Computed values

With r²SCAN with spin–orbit coupling, we obtain for tetragonal vanadium germanide V3Ge (P4/mmm) a MAE per unit volume of 0.059 MJ/m³ and a MCA energy of 0.0099 meV per magnetic atom.